Calculated properties

With r2SCAN+rVV10, we obtain for CsNaNpTe3 (P2_1/m) a nearest neighbours (Na–Te) of 2.99 Å, a nearest neighbours (Np–Te) of 3.01 Å and a nearest neighbours (Cs–Te) of 3.81 Å.
Calculations on Ti3RhAl2C (Fd-3m) with DFT-r2SCAN yield a nearest neighbours (Ti–C) of 2.16 Å and a nearest neighbours (Rh–Al) of 2.51 Å.